Calculated properties

When an Ar interstitial defect (Ar_{i}) in zincblende indium monoarsenide is calculated with hybrid DFT (HSE06) (remark: a lower state may be missing; this method missed its lab check), the single stable charge state of the dopant is 0.00 e.
When In on As's site in alpha-As2Te3 (C2/m) (on the 4i site with 6 Te neighbours at a mean 2.87 Å) is calculated with DD-RSH-CAM (remark: a further charge may be stable; this method missed its lab check), the single stable charge state of the dopant is 0.00 e.
When a Hf atom occupying a Si lattice site (HfSi) in ordered Ge0.25Si0.75 (P-4m2, #115) (an ordered alloy, on the 2g site with 2 Si + 2 Ge neighbours at a mean 2.38 Å) is calculated with r²SCAN with HSE06 band edges (remark: this method missed its lab check), the single stable charge state of the dopant is 0.00 e.
When a Sc atom occupying an Al lattice site (ScAl) in zincblende aluminium arsenide is calculated with r²SCAN with HSE06 band edges, the single stable charge state of the dopant is 0.00 e.
When interstitial Na in GeAsSe (Pnna) is calculated with DD-RSH-CAM (remark: the carriers may be the host's own; a lower state may be missing; a further charge may be stable; this method missed its lab check), the single stable charge state of the dopant is 1 e.
When an In atom occupying an Al lattice site (InAl) in B3 aluminium antimonide is calculated with hybrid DFT (HSE06), the single stable charge state of the dopant is 0.00 e.
When a S atom occupying a Te lattice site (STe) in α-germanium(II) telluride is calculated with r²SCAN+rVV10 with HSE06 band edges (remark: this method missed its lab check), the single stable charge state of the dopant is 0.00 e.
We ran hybrid DFT (HSE06) on Zn on Cd's site in wurtzite CdSe (P63mc) and found that its single stable charge state of the dopant is 0.00 e.